Simulation summary

Nb2WSi6 (C222) was studied in r²SCAN, where its density of states within about 0.2 eV of the Fermi energy equals 0.291 states/eV per atom. intermetallic BaNi (P63/mmc) was studied in HSE03 (remark: doubtful), where its average vF equals 3.881 10⁵ m/s.